Simulation summary

| compound | case | method | remark | core-level Ir 4f7/2 binding energy (from the Fermi level, calibrated to one measured line) [eV] | core-level Ir 4f7/2 binding-energy shift (relative to the substrate's own line) [eV] |
|---|---|---|---|---|---|
| bare Ir(111) surface | surface Ir atom (bonded to 9 Ir, and to Ga of the adsorbate; level with the adsorbate-free surface's top heavy atom; one of 2 alike) beside reacted GaCl3 (split into Cl2Ga (on Ir) and Cl (on Ir)), adsorption density 0.98 nm⁻² | PBEsol ΔSCF on r2SCAN+rVV10 geometries | its lab check passed, but had no case like this; other products may be lower | 60.27 | -0.53 |